First-principles data

Sc11Nb3O24 in P1 by HSE → calculated min. direct gap 4.84 eV
Lu2AgCuO4 in P-6m2 by HSE → calculated min. direct gap 3.87 eV
Tm4MgC2S2Br2 in P-3m1 by HSE (remark: 4f levels left out) → calculated min. direct gap 1.53 eV, calculated energy gap including spin-orbit interaction 1.32 eV
Cs2PdO2 in I4/mmm by HSE → calculated min. direct gap 2.09 eV